Relaxed structures from a DFT study of atomic Cl adsorbed on Al/Co-terminated CoAl(110) precovered with 17.6 Co per nm²

They can include metastable forms and reference structures, such as a clean host or a free molecule. Learned potentials proposed many of the starting structures, and made any amorphous part.

A slab (Al32ClCo48, net moment 32.5 μB), relaxed in rev-vdW-DF2 with the first 32 atoms held:
81
Lattice="9.8332 0 0 -3.2777 9.2708 0 0 0 22.5" pbc="T T F"
Al 0 0 6
Co 2.458 0 6
Al 4.917 0 6
Co 7.375 0 6
Co -0.819 2.318 6
Al 1.639 2.318 6
Co 4.097 2.318 6
Al 6.555 2.318 6
Al -1.639 4.635 6
Co 0.819 4.635 6
Al 3.278 4.635 6
Co 5.736 4.635 6
Co -2.458 6.953 6
Al 0 6.953 6
Co 2.458 6.953 6
Al 4.917 6.953 6
Co 0.819 1.159 8.007
Al 3.278 1.159 8.007
Co 5.736 1.159 8.007
Al 8.194 1.159 8.007
Al 0 3.477 8.007
Co 2.458 3.477 8.007
Al 4.917 3.477 8.007
Co 7.375 3.477 8.007
Co -0.819 5.794 8.007
Al 1.639 5.794 8.007
Co 4.097 5.794 8.007
Al 6.555 5.794 8.007
Al -1.639 8.112 8.007
Co 0.819 8.112 8.007
Al 3.278 8.112 8.007
Co 5.736 8.112 8.007
Co 7.376 0 10.015
Co -0.82 2.318 10.019
Al 1.643 2.319 10.013
Co 4.101 2.318 10.016
Al 6.557 2.32 10.014
Co 0.82 4.634 10.015
Al 3.282 4.636 10.016
Co 5.738 4.634 10.017
Al 8.193 4.634 10.014
Al 4.918 6.949 10.016
Co 7.375 6.949 10.016
Al 0.003 6.952 10.009
Co 2.458 6.954 10.01
Co -0.818 9.27 10.012
Al 1.641 9.268 10.01
Al 6.555 9.267 10.013
Co 0.824 1.156 12.044
Al 3.281 1.158 12.02
Co 5.739 1.154 12.041
Al 8.2 1.15 12.031
Al 0.011 3.475 12.03
Co -0.814 5.793 12.04
Al 1.655 5.787 12.028
Co 4.103 5.791 12.049
Al -1.638 8.11 12.019
Co 0.826 8.107 12.048
Al 3.29 8.099 12.03
Co 2.472 3.482 12.053
Al 4.921 3.486 12.053
Co 7.379 3.474 12.057
Al 6.548 5.787 12.053
Co 5.735 8.098 12.053
Co -0.789 2.299 13.998
Co 1.659 2.303 13.981
Co 4.117 2.264 13.986
Co 6.587 2.251 13.979
Co 5.888 4.527 14.04
Co -1.567 4.629 13.979
Co 0.866 4.623 13.997
Co 3.277 4.609 14.033
Co 0.012 6.939 13.979
Co -2.402 6.955 13.985
Co 2.411 6.984 13.991
Co 4.941 6.962 14.033
Co 4.125 9.231 13.997
Co -3.256 9.258 13.981
Co -0.806 9.261 13.989
Co 1.656 9.263 13.979
Cl 4.649 5.404 15.731

A slab (Al32ClCo48, net moment 32.5 μB), relaxed in rev-vdW-DF2 with the first 32 atoms held:
81
Lattice="9.8332 0 0 -3.2777 9.2708 0 0 0 22.5" pbc="T T F"
Al 0 0 6
Co 2.458 0 6
Al 4.917 0 6
Co 7.375 0 6
Co -0.819 2.318 6
Al 1.639 2.318 6
Co 4.097 2.318 6
Al 6.555 2.318 6
Al -1.639 4.635 6
Co 0.819 4.635 6
Al 3.278 4.635 6
Co 5.736 4.635 6
Co -2.458 6.953 6
Al 0 6.953 6
Co 2.458 6.953 6
Al 4.917 6.953 6
Co 0.819 1.159 8.007
Al 3.278 1.159 8.007
Co 5.736 1.159 8.007
Al 8.194 1.159 8.007
Al 0 3.477 8.007
Co 2.458 3.477 8.007
Al 4.917 3.477 8.007
Co 7.375 3.477 8.007
Co -0.819 5.794 8.007
Al 1.639 5.794 8.007
Co 4.097 5.794 8.007
Al 6.555 5.794 8.007
Al -1.639 8.112 8.007
Co 0.819 8.112 8.007
Al 3.278 8.112 8.007
Co 5.736 8.112 8.007
Al 0.005 0 10.016
Co -0.82 2.318 10.011
Al 1.641 2.314 10.015
Co 4.098 2.313 10.016
Al 6.559 2.316 10.009
Al -1.636 4.633 10.009
Co 0.821 4.635 10.015
Al 3.278 4.631 10.013
Co 5.738 4.634 10.012
Co -2.454 6.954 10.016
Al 0.002 6.955 10.014
Co 2.458 6.953 10.019
Al 4.92 6.954 10.013
Co -0.817 9.269 10.018
Al 1.638 9.269 10.014
Co 4.098 9.269 10.015
Co 5.743 1.157 12.042
Al 8.212 1.15 12.029
Al 0.014 3.462 12.029
Al 4.919 3.473 12.02
Co 7.383 3.471 12.046
Co -0.815 5.788 12.041
Al 1.646 5.785 12.031
Co 4.103 5.79 12.045
Al 6.559 5.793 12.02
Al 3.289 8.109 12.03
Co 0.826 1.154 12.05
Al 3.272 1.151 12.054
Co 2.46 3.462 12.051
Al -1.633 8.12 12.053
Co 0.824 8.109 12.057
Co 5.75 8.116 12.052
Co 1.667 2.326 14.031
Co 4.159 2.315 13.986
Co 6.574 2.305 13.979
Co 8.975 2.344 13.993
Co -1.62 4.622 13.979
Co 0.848 4.594 13.997
Co 3.301 4.619 13.981
Co 5.751 4.625 13.989
Co -2.435 6.896 13.986
Co 0.034 6.885 13.979
Co 2.492 6.929 13.998
Co 4.94 6.937 13.981
Co -0.665 9.16 14.041
Co 6.558 9.241 14.032
Co 1.715 9.261 13.979
Co 4.145 9.258 13.997
Cl 1.372 0.768 15.73

A slab (Al32ClCo48, net moment 32.5 μB), relaxed in rev-vdW-DF2 with the first 32 atoms held:
81
Lattice="9.8332 0 0 -3.2777 9.2708 0 0 0 22.5" pbc="T T F"
Al 0 0 6
Co 2.458 0 6
Al 4.917 0 6
Co 7.375 0 6
Co -0.819 2.318 6
Al 1.639 2.318 6
Co 4.097 2.318 6
Al 6.555 2.318 6
Al -1.639 4.635 6
Co 0.819 4.635 6
Al 3.278 4.635 6
Co 5.736 4.635 6
Co -2.458 6.953 6
Al 0 6.953 6
Co 2.458 6.953 6
Al 4.917 6.953 6
Co 0.819 1.159 8.007
Al 3.278 1.159 8.007
Co 5.736 1.159 8.007
Al 8.194 1.159 8.007
Al 0 3.477 8.007
Co 2.458 3.477 8.007
Al 4.917 3.477 8.007
Co 7.375 3.477 8.007
Co -0.819 5.794 8.007
Al 1.639 5.794 8.007
Co 4.097 5.794 8.007
Al 6.555 5.794 8.007
Al -1.639 8.112 8.007
Co 0.819 8.112 8.007
Al 3.278 8.112 8.007
Co 5.736 8.112 8.007
Co 2.458 -0.001 10.015
Al 4.92 0 10.016
Al 1.641 2.317 10.009
Co 4.096 2.319 10.01
Al 6.556 2.314 10.016
Co 9.014 2.314 10.016
Co 0.82 4.635 10.012
Al 3.279 4.633 10.009
Co 5.737 4.636 10.015
Al 8.193 4.632 10.013
Co -2.46 6.954 10.02
Al 0.003 6.955 10.013
Co 2.462 6.954 10.016
Al 4.917 6.956 10.015
Co 4.099 9.27 10.018
Al 6.553 9.27 10.015
Co 0.824 1.159 12.042
Al 3.293 1.153 12.029
Al 0 3.475 12.02
Co 2.464 3.473 12.047
Al 4.928 3.464 12.029
Co -0.816 5.792 12.046
Al 1.64 5.795 12.02
Co 4.099 5.79 12.042
Al 6.56 5.786 12.031
Al -1.63 8.111 12.031
Co 5.74 1.156 12.05
Al 8.186 1.153 12.054
Co 7.373 3.463 12.053
Co 0.831 8.118 12.052
Al 3.281 8.122 12.053
Co 5.738 8.111 12.058
Co -0.764 2.32 13.986
Co 1.651 2.308 13.98
Co 4.052 2.35 13.994
Co 6.578 2.33 14.033
Co -1.623 4.623 13.982
Co 0.828 4.63 13.99
Co 3.291 4.628 13.979
Co 5.757 4.599 13.998
Co -2.431 6.934 13.999
Co 0.017 6.942 13.982
Co 2.475 6.901 13.986
Co 4.944 6.89 13.98
Co 1.635 9.246 14.033
Co 4.244 9.167 14.041
Co -3.209 9.266 13.98
Co -0.778 9.263 13.997
Cl 6.28 0.774 15.731

A slab (Al32ClCo48, net moment 33.1 μB), relaxed in rev-vdW-DF2 with the first 32 atoms held:
81
Lattice="9.8332 0 0 -3.2777 9.2708 0 0 0 22.5" pbc="T T F"
Al 0 0 6
Co 2.458 0 6
Al 4.917 0 6
Co 7.375 0 6
Co -0.819 2.318 6
Al 1.639 2.318 6
Co 4.097 2.318 6
Al 6.555 2.318 6
Al -1.639 4.635 6
Co 0.819 4.635 6
Al 3.278 4.635 6
Co 5.736 4.635 6
Co -2.458 6.953 6
Al 0 6.953 6
Co 2.458 6.953 6
Al 4.917 6.953 6
Co 0.819 1.159 8.007
Al 3.278 1.159 8.007
Co 5.736 1.159 8.007
Al 8.194 1.159 8.007
Al 0 3.477 8.007
Co 2.458 3.477 8.007
Al 4.917 3.477 8.007
Co 7.375 3.477 8.007
Co -0.819 5.794 8.007
Al 1.639 5.794 8.007
Co 4.097 5.794 8.007
Al 6.555 5.794 8.007
Al -1.639 8.112 8.007
Co 0.819 8.112 8.007
Al 3.278 8.112 8.007
Co 5.736 8.112 8.007
Co 2.458 0 10.017
Al 4.918 0 10.009
Al 9.831 0.001 10.007
Co -0.817 2.32 10.017
Al 1.641 2.324 10.014
Co 4.099 2.319 10.014
Al 6.556 2.317 10.009
Al -1.638 4.634 10.01
Co 0.821 4.637 10.019
Al 3.276 4.636 10.018
Co 5.736 4.634 10.014
Al 4.912 6.949 10.014
Co -2.458 6.953 10.016
Al 0.002 6.952 10.011
Co 2.457 6.952 10.019
Co 4.096 9.268 10.017
Co 0.813 1.163 12.039
Al 3.274 1.164 12.02
Co 5.734 1.164 12.043
Al 8.19 1.163 12.028
Al 0.002 3.486 12.042
Al 4.909 3.483 12.033
Co 7.37 3.477 12.044
Co -0.819 5.795 12.041
Al 6.55 5.796 12.02
Al -1.644 8.115 12.03
Co 0.818 8.112 12.04
Al 3.269 8.107 12.043
Co 5.729 8.117 12.039
Co 2.455 3.491 12.065
Al 1.635 5.797 12.06
Co 4.082 5.792 12.065
Co 2.434 0.033 13.997
Co 4.898 0.018 13.974
Co 7.355 0.019 13.999
Co 9.811 0.016 13.978
Co 1.607 2.3 13.973
Co 4.085 2.303 13.995
Co 6.539 2.328 13.983
Co 8.99 2.331 13.998
Co 3.356 4.58 14.045
Co 8.173 4.646 13.976
Co 5.748 4.652 13.994
Co -0.087 7.016 13.972
Co 4.925 6.987 13.972
Co 7.337 6.966 13.998
Co 0.753 4.679 14.063
Co 2.394 7.003 14.065
Cl 2.126 5.45 15.759
